Calculated properties

Crystal	Symmetry	Method	Remark	Volume per atom [Å^3/atom]
Sr2HfSnO6	I4/m, No. 87	LDA	-	13.0
NaBiTi2O6	P4mm, No. 99	MACE-MPA-0+D3(BJ) (machine-learned potential)	doubtful: it relaxed to a cell whose proportions differ from the given one's by over 8%	12.4
W3MoTe8	Pm	PBE+D3(BJ)	-	24.6
Ti5SnN6	C2/m, No. 12	PET-MAD-S 1.6 (machine-learned potential)	-	10.1